Task: estimate the PBEsol+DMFT result for Co2Pd2Ni5 (C2/m).
Answer: calculated electronic band gap 0.00 eV

Task: estimate the r2SCAN result for substitutional cadmium on the indium site in SrIn2P2 (R-3m) (on 1 of 14 sublattice sites).
Answer: cell parameter a 4.143 Å, cell length c 26.66 Å, average bond length at the dopant site (4 nearest neighbors) 2.674 Å and relative change in volume per atom -0.062 %

Q: What does r2SCANh give for a neutral missing lithium atom in LiCd2GaS4 (I-42m) (32 atoms/cell)?
A: The calculated widest DOS gap near the Fermi level EF is 2.583 eV, the calculated energy of the lowest unoccupied state relative to the highest occupied state is 0.000 eV, the net spin magnetization integrated over the cell is 0.999 μ_B and the largest on-site spin moment is 0.135 μ_B.

Q: What does HSE06 give for the (001) face of thallium(I) metaphosphate (TlPO3) (P21/c) (6.0 Å slab)?
A: The calculated electronic band gap is 5.22 eV.

Task: estimate the r2SCAN+D3(BJ) result for ordered Hf0.5Zr0.5VSe4 (C2/m) (remark: doubtful: differences from other cells or methods may come from unequal k-meshes, smearings or other settings).
Answer: spin polarization P close to the Fermi level 69.16 %

Task: estimate the PBEsol result for the (100) surface of MgRh2Zn2 (P4/mbm) (3.4 Å film).
Answer: D(E) averaged from about 0.2 eV below to about 0.2 eV above EF 0.618 states/eV per atom

Task: estimate the r2SCAN result for substitutional manganese on the molybdenum site in D019 MoCo3 (P63/mmc) (on 1 of 6 sublattice sites).
Answer: D(E) averaged from about 0.4 eV below to about 0.4 eV above EF 0.893 states/eV per atom, spin polarization P close to the Fermi level -16.19 %, net spin magnetization integrated over the cell 14.46 μ_B and largest on-site spin moment 3.453 μ_B

Q: What does HSE06 give for neutral ruthenium on the lanthanum site in La2Ru3Ni (R-3m) (24 atoms/cell)?
A: The D(E) averaged from about 0.4 eV below to about 0.4 eV above EF is 0.622 states/eV per atom.

Task: estimate the optB88-vdW result for substitutional iron on the tungsten site (6-fold site) in NbWS3Te (Pmm2) (12.5% Fe substitution).
Answer: D(E) averaged from about 0.4 eV below to about 0.4 eV above EF 0.368 states/eV per atom

Q: What does PBEsol give for PdPt2NiGe2 (P3m1)?
A: The elastic stiffness constant C33 is 181.9 GPa, the elastic stiffness constant C44 is 63.23 GPa, the Poisson's ratio from the Hill-averaged bulk and shear moduli is 0.362, the longitudinal sound velocity vl (polycrystalline) is 4.306 km/s, the transverse wave speed cT in a polycrystalline solid is 2.004 km/s and the Debye temperature derived from elastic moduli is 274.1 K.

Q: What does MACE-MPA-0 (machine-learned potential) give for Sc4IrCu2Zn (R-3m)?
A: The ΔHf is -0.52 eV/atom.

Q: What does r2SCAN+rVV10 give for neutral interstitial nitrogen in VPt2Pd (P4/mmm) (supercell size: 32 atoms, reference: pure elements)?
A: The energy of formation is 1.67 eV.

Task: estimate the HSE06 result for Ba4CrCuF12 (C2/m) (remark: doubtful: the cell and its end members may not have kept one structure).
Answer: mixing enthalpy with respect to Cmce Ba2CuF6 and Cmce Ba2CrF6 -46.62 meV per atom

Task: estimate the HSE06 result for ZrAuZn2(110) (F-43m) (6.8 Å slab).
Answer: calculated electronic band gap 0.00 eV

Q: What does r2SCAN give for Ba2ZnIn(110) (Fm-3m) (5.8 Å slab)?
A: The calculated electronic band gap is 0.00 eV.

Q: What does PET-OMat-S (machine-learned potential) give for ordered Si0.5Ge0.5 (Pnnm)?
A: The ΔHf is 0.02 eV/atom.